{"formula": "CrAgNa2Br6", "sg": "R3", "xc": "HSE06 hybrid DFT", "maximum absolute local magnetic moment on Cr (atomic-sphere integration) [μ_B]": 2.97}
{"formula": "Cs3PCl7", "sg": "P4/mbm", "xc": "HSE06 hybrid DFT", "maximum absolute local magnetic moment on P (atomic-sphere integration) [μ_B]": 0.21, "maximum absolute local magnetic moment on Cl (atomic-sphere integration) [μ_B]": 0.10}
{"formula": "Sr8PdRh3O16", "sg": "I-4", "xc": "HSE06 hybrid DFT", "maximum absolute local magnetic moment on Rh (atomic-sphere integration) [μ_B]": 0.56, "maximum absolute local magnetic moment on O (atomic-sphere integration) [μ_B]": 0.11}
{"formula": "InFe17O24", "sg": "Imm2", "xc": "HSE06 hybrid DFT", "maximum absolute local magnetic moment on Fe (atomic-sphere integration) [μ_B]": 4.00, "maximum absolute local magnetic moment on O (atomic-sphere integration) [μ_B]": 0.22}
{"formula": "Ni3ZnB4O10", "sg": "P1", "xc": "HSE06 hybrid DFT", "maximum absolute local magnetic moment on Ni (atomic-sphere integration) [μ_B]": 1.73}
{"formula": "FrNiC2O6", "sg": "R-3", "xc": "HSE06 hybrid DFT", "maximum absolute local magnetic moment on Ni (atomic-sphere integration) [μ_B]": 1.58}
{"formula": "Ti4Ce3SrO12", "sg": "Pm", "xc": "HSE06 hybrid DFT", "maximum absolute local magnetic moment on Ce (atomic-sphere integration) [μ_B]": 0.96, "maximum absolute local magnetic moment on Ti (atomic-sphere integration) [μ_B]": 0.66}
{"formula": "UIn2RbBr6", "sg": "R3", "xc": "HSE06 hybrid DFT", "maximum absolute local magnetic moment on U (atomic-sphere integration) [μ_B]": 2.78}
{"formula": "RuHgKCl6", "sg": "P312", "xc": "HSE06 hybrid DFT", "maximum absolute local magnetic moment on Ru (atomic-sphere integration) [μ_B]": 0.76}
{"formula": "CaMn2P4O14", "sg": "P1", "xc": "HSE06 hybrid DFT", "maximum absolute local magnetic moment on Mn (atomic-sphere integration) [μ_B]": 3.28}
{"formula": "MgNiSnO9P2", "sg": "Pnma", "xc": "HSE06 hybrid DFT", "maximum absolute local magnetic moment on Ni (atomic-sphere integration) [μ_B]": 1.74}
{"formula": "RhBaF6", "sg": "R-3", "xc": "HSE06 hybrid DFT", "maximum absolute local magnetic moment on Rh (atomic-sphere integration) [μ_B]": 0.63}